First-principles data

formula & space group & theory & bulk modulus [GPa] \\
\hline
K4Ag2SbBi & Amm2 & DFT (r2SCAN) & 19 \\
Zn2SnGeO6 & R3 & DFT (PBEsol) & 203 \\
SrCaRuH6 & F-43m & WC & 55 \\
MgPb2S3 & Immm & MACE-MPA-0 (machine-learned potential) & 53 \\
Pt2Ni2Cu5Al & C2 & SevenNet-l3i5 (machine-learned potential) & 177 \\
Cs2InBr2Cl3 & Fmm2 & DFT (r2SCAN) & 10 \\
Ti3MoIr & Cmcm & DFT (PBEsol) & 185 \\
ZrInTe & I4/mmm & DFT (PBEsol) & 91 \\
Cd4SeTe3 & Amm2 & PET-OMAD-S+D3(BJ) (machine-learned potential) & 47 \\
Ta5Mo4 & I4/mmm & EAM (force field) & 219 \\
CsKMg2Sb2 & P4mm & DFT (PBEsol) & 19 \\
Zr3Ti2Ag & P4/mmm & DFT (PBEsol) & 108 \\
V4W5 & C2/m & DFT (PBEsol) & 267 \\
KPtO6I & P312 & DFT (PBEsol) & 57 \\
Ba4Sn3Ge9 & Cm & DFT (PBEsol) & 47 \\
Ca2BiAsO6 & Cmc2_1 & MACE-MPA-0+D3(BJ) (machine-learned potential) & 73 \\